DFT results

According to SevenNet-0 (machine-learned potential), tetragonal Nb8Cd (I4/mmm) has a mean atomic volume of 18.8 Å³ per atom. According to DFT (r2SCAN), monoclinic Sr4CuAg3Zn2 (Cm) (+1% (001) biaxial strain) has a unit-cell parameter a of 7.719 Å, a b of 9.751 Å, a length of lattice vector c of 7.594 Å, a mass per unit volume of 5.326 g cm⁻³, a mean NN distance of 2.849 Å and a minimum first-shell coordination distance d_min of Sr of 3.252 Å. According to DFT (r2SCAN), rhombohedral PbSnMg2Se4 (R3m) has a heat of formation of -0.95 eV per atom. According to DFT (LDA), monoclinic BiNbO4 (C2/c) (remark: doubtful: it includes the strain energy of another functional's geometry) has a heat of formation of -2.50 eV per atom.